Simulation summary

Task: estimate the RPBE//rev-vdW-DF2 result for the reaction 5 MoO2Br2(g) + 18 SiH3N(CH3)2(g) → Mo5Si3(s) + 18 CH3NCH2(g) + 5 SiBr2(g) + 10 SiO(g) + 36 H2(g) (remark: this method missed its lab check, putting depositions too far uphill).
Answer: electronic reaction energy 35.59 eV, reaction free energy with each gas at 1 bar (200 °C) 2.43 eV, reaction free energy with each gas at 1 bar (300 °C) -3.48 eV and reaction free energy with each gas at 1 bar (400 °C) -9.44 eV

Q: What does optB88-vdW//rev-vdW-DF2 give for the reaction Cu(dmap)2(g) + [AlI3]2(g) + 3 H2(g) → CuAl2(s) + Hdmap(g) + CH3N(CH3)CH2C(CH3)O(g) + 6 HI(g) (Hdmap: 1-dimethylamino-2-propanol, dmap: 1-dimethylamino-2-propoxide) (remark: this method missed its lab check, putting depositions too far uphill)?
A: The electronic reaction energy is 5.97 eV, the reaction free energy with each gas at 1 bar (200 °C) is 3.19 eV, the reaction free energy with each gas at 1 bar (300 °C) is 2.67 eV and the reaction free energy with each gas at 1 bar (400 °C) is 2.16 eV.

Task: estimate the RPBE//rev-vdW-DF2 result for the reaction Ir(CH2CHCH2)3(g) + 3/2 CH3OH(g) → Ir(s) + 3 CH3CHCH2(g) + 3/2 HCHO(g) (remark: this method missed its lab check, putting depositions too far uphill).
Answer: electronic reaction energy -1.02 eV, reaction free energy with each gas at 1 bar (200 °C) -2.99 eV, reaction free energy with each gas at 1 bar (300 °C) -3.36 eV and reaction free energy with each gas at 1 bar (400 °C) -3.73 eV

Q: What does optB88-vdW//rev-vdW-DF2 give for the reaction Ni(acac)2(g) + 3 N2H4(g) → Ni(s) + 6 HCN(g) + 4 CO(g) + 10 H2(g) (acac: acetylacetonate) (remark: this method missed its lab check, putting depositions too far uphill)?
A: The electronic reaction energy is 12.67 eV, the reaction free energy with each gas at 1 bar (200 °C) is -0.96 eV, the reaction free energy with each gas at 1 bar (300 °C) is -3.21 eV and the reaction free energy with each gas at 1 bar (400 °C) is -5.48 eV.

Q: What does optB88-vdW//rev-vdW-DF2 give for the reaction 2 Cu(hfac)(cod)(g) → Cu(s) + Cu(hfac)2(g) + 2 cod(g) (cod: 1,5-cyclooctadiene, hfac: hexafluoroacetylacetonate) (remark: this method missed its lab check, putting depositions too far uphill)?
A: The electronic reaction energy is 1.07 eV, the reaction free energy with each gas at 1 bar (200 °C) is 0.25 eV, the reaction free energy with each gas at 1 bar (300 °C) is 0.09 eV and the reaction free energy with each gas at 1 bar (400 °C) is -0.07 eV.

Task: estimate the optB88-vdW//rev-vdW-DF2 result for the reaction Cu(P(CH3)3)(acac)(g) + 2 [AlH(CH3)2]2(g) → CuAl(s) + Al(acac)(CH3)2(g) + 2 Al(CH3)3(g) + P(CH3)3(g) + 2 H2(g) (acac: acetylacetonate) (remark: this method missed its lab check, putting depositions too far uphill).
Answer: electronic reaction energy -1.29 eV, reaction free energy with each gas at 1 bar (200 °C) -3.31 eV, reaction free energy with each gas at 1 bar (300 °C) -3.70 eV and reaction free energy with each gas at 1 bar (400 °C) -4.08 eV

Q: What does rev-vdW-DF2 give for the overall deposition reaction HfBr4(g) + 3/2 SiH3Cl(g) → HfSi(s) + 1/2 SiHCl3(g) + 4 HBr(g) (remark: this method missed its lab check, putting depositions too far uphill)?
A: The electronic reaction energy is 3.62 eV, the reaction free energy with each gas at 1 bar (200 °C) is 2.45 eV, the reaction free energy with each gas at 1 bar (300 °C) is 2.22 eV and the reaction free energy with each gas at 1 bar (400 °C) is 2.01 eV.

Task: estimate the optB88-vdW//rev-vdW-DF2 result for the reaction 3 Mo(N(CH3)2)4(g) + SiH3N(CH3)2(g) → Mo3Si(s) + 8 HN(CH3)2(g) + 5 CH3NCH2(g) (remark: this method missed its lab check, putting depositions too far uphill).
Answer: electronic reaction energy 1.01 eV, reaction free energy with each gas at 1 bar (200 °C) -5.74 eV, reaction free energy with each gas at 1 bar (300 °C) -7.11 eV and reaction free energy with each gas at 1 bar (400 °C) -8.47 eV